Simulation summary

Mo(110), with half a layer of O in threefold hollows (2×1), surface Mo atom (bonded to O and 10 Mo, and to In of the adsorbate; 1.1 Å below the adsorbate-free surface's top heavy atom) beside reacted InMe3 (split into CH3In (on Mo) and 2 × CH3 (on Mo)), coverage 0.89 per nm² | RPBE ΔSCF on r2SCAN+rVV10 geometries (remark: its lab check passed, but had no case like this; other products may be lower) | Mo 3d5/2 XPS peak position on a Fermi-referenced binding-energy scale calibrated with one measured line 227.99 eV | Mo 3d5/2 binding energy shift relative to the substrate peak 0.10 eV
TiN [Fm-3m], step along [010] on the (100) surface, unreconstructed, one layer high, from the vicinal (501) surface with terraces 10.5 Å wide | PBEsol (remark: the same calculation in r2SCAN+rVV10 missed its lab check) | energy to form one repeat length of step edge 1028 meV | ledge energy per unit length 244.2 meV/Å
gas-phase dissociation CHCl=CHCl → CHClCCl + H, parent molecule: (Z)-1,2-dichloroethylene | CCSD(T)//ωB97X-D3(BJ) (remark: not checked against measurements) | BDE(0 K) 4.66 eV
reaction Al(dmap)Cl2* → AlCl2* + dmap* on Al/Ni-terminated NiAl(110), dmap: 1-dimethylamino-2-propoxide | harmonic transition-state theory on r2SCAN+rVV10//rev-vdW-DF2 (remark: the same calculation in rev-vdW-DF2 missed its lab check on barriers; an adsorbate has partly split; DFT didn't follow the whole path) | log10(k_1/s⁻¹), forward step, T = 200 °C -0.1 | log10(k_1/s⁻¹), forward step, T = 300 °C 2.2 | log10(k_1/s⁻¹), forward step, T = 400 °C 3.9
interstitial H in amorphous In-Ga-Zn-O with an In:Ga:Zn atomic ratio of 1:4:1, 0 charge state, OH with O bonded to Zn (1.89 Å) and Ga×2 (2.03/2.29 Å), d(H···O) = 2.49 Å to the next O | r2SCAN (remark: a learned potential made the glass) | oxygen–hydrogen bond length 0.995 Å | Bader charge of the hydrogen atom 0.46 e
gas-phase dissociative electron attachment e⁻ + SiMe2(CF3) → SiMe2 + CF3⁻ | PBE0-D3(BJ)//ωB97X-D3(BJ) (remark: not checked against measurements) | E_th (thermochemical, 0 K) 1.25 eV
clean Pt(110) surface after uptake of 4.6 Cl atoms/nm², reaction HCl(g) → Cl(surface) + 1/2 H2(g), A = 0.87 nm² per surface cell | rev-vdW-DF2//r2SCAN+rVV10 (remark: r2SCAN+rVV10 missed its lab check; its electronic state is in doubt; r2SCAN+rVV10's magnetism here may be an artefact) | cumulative average reaction energy up to this coverage, starting from zero -1.13 eV
bare tungsten(110), reaction Hf(NO3)4 → HfN4O12* (with its ring open) at a full inhibitor layer of bis(dimethylamino)dimethylsilane (bound by SiMe2(NMe2)2 → SiC4H12N* + C2H6N*; 1.3 per nm²), less one molecule per cell,, in-plane cell area 1.48 nm², pressure of the gas 10 Pa | transition-state theory on rev-vdW-DF2//r2SCAN+rVV10 (remark: not checked against measurements; a product has no bond to the surface, and might desorb; an upper limit; other bonds change too; with estimated vibrations) | log10 of the net rate per site in s⁻¹ at 150 °C, for this reaction in the absence of competing ones 4.1 | log10 of the net rate per site in s⁻¹ at 250 °C, for this reaction in the absence of competing ones 4.0 | log10 of the net rate per site in s⁻¹ at 350 °C, for this reaction in the absence of competing ones 4.0
gaseous WOF4(NHMe2)⁺, doublet, in loosely held pieces, cation of: (dimethylamine)tetrafluorooxotungsten | ωB97X-D3(BJ) | interatomic distance d(W-O) 1.658 Å | shortest W–F interatomic distance 1.826 Å | interatomic distance d(W-N) 4.265 Å
m-HfO2, vacancy–F defect pair (V_O–F_O), charge -2, spin 1/2, on the O site with 4 Hf at a mean 2.20 Å and the O site with 3 Hf at a mean 2.08 Å, about C1 symmetry, nucleus: F with 3 Hf at 2.11 to 2.25 Å, part of the defect, 3.77 Å from the atom with the most spin | r2SCAN on HSE06 geometries (remark: in a test radical the isotropic part was over 25% off the all-electron value) | ¹⁹F isotropic hyperfine interaction A_iso 6.04 MHz | b(¹⁹F) in A∥ = a + 2b -1.66 MHz
the gas-phase reaction Bi(vinyl)3 → Bi(vinyl)2 + vinyl | PBE0-D3(BJ) | reactant Bi-C distance to the leaving group 2.235 Å | total Mayer-Wiberg bond order to the leaving ligand 0.91 | compliance-based force constant of the bond that breaks 187 N/m | total Bader charge of the departing ligand in the reactant complex -0.34 e | vertical electronic dissociation energy (unrelaxed fragments) 272 kJ/mol
decomposition of adsorbed Rh(acac)3 to adsorbed Rh(acac)2 and adsorbed acetylacetonate on the rhodium (111) surface precovered with 5.1 hydrogen atoms per square nanometer, 1.57 nm² cell, acac: acetylacetonate | rev-vdW-DF2 (remark: this method missed its lab check on clean surfaces' barriers; any barrier to entering the layer is left out; DFT didn't follow the whole path) | E_a,app (from the gas-phase reactant) -1.35 eV
ionizing collision of an electron with a free GeFI molecule producing GeI + F⁺ + 2e | ωB97M-V//ωB97X-D3(BJ) (remark: not checked against measurements) | E_th (thermochemical, 0 K) 22.70 eV
intermediate in the gas-phase oxidative addition of SiH2Cl2 to RhCl(PF3) to give RhH(SiHCl2)Cl(PF3), triplet state, old and new bonds both present | ωB97X-D3(BJ) | Si-H bond length (bond that breaks during the reaction) 1.56 Å | Mayer bond order of the Si–H bond broken in the reaction 0.67 | d(Rh–Si) for the bond formed by the reaction 2.51 Å | Rh-Si MBO (bond formed on reaction) 0.40 | d(Rh–H) for the bond formed by the reaction 1.81 Å | Rh-H MBO (bond formed on reaction) 0.31
a-InZnO (In:Zn = 1:1), O atom (neighbours Zn at 1.97 Å (which has 3 O), In at 2.12 Å (5 O), In at 2.23 Å (5 O), In at 2.27 Å (6 O); 2.7 Å from the defect) at an O vacancy (charge +2; the missing O was bonded to 2 In and 2 Zn; nearest metals Zn at 2.3 Å, In at 2.5 Å, In at 2.7 Å, Zn at 3.1 Å and Zn at 3.2 Å) | r2SCAN (remark: not checked against measurements; a learned potential made the glass; without the cell's charged background, about 0.2 eV higher per unit of positive charge; with the core hole its sign may differ) | O 1s binding energy shift without final-state effects, relative to the O average in the defect-free film 0.47 eV | initial-state ΔBE(O 1s) vs. the same atom without the defect 0.47 eV
the gas-phase reaction VOBr3 → VOBr2 + Br | ωB97M(2)//PBE0-D3(BJ) | bond dissociation energy at 298 K (as an enthalpy) 298.3 kJ/mol